Simulation summary

Compound, System, Theory, Unpaired spin population on the hydroxyl ligand from Hirshfeld analysis
gaseous GaF2(OH)⁻, "doublet, anion of: difluoro(hydroxo)gallium", ωB97X-D3(BJ), 0.10